Computed values

DFT (PBEsol) gives Rb2Te5 in C2/m a formation energy of -0.5 eV atom⁻¹.
r2SCAN meta-GGA predicts that Y3Lu3Ru4In2 in I4/mmm has a formation energy of -0.5 eV atom⁻¹.